According to GGA-PBEsol, FeMg2Cl6 in Fm-3m, cubic has a magnetization M of 0.0 μB/atom.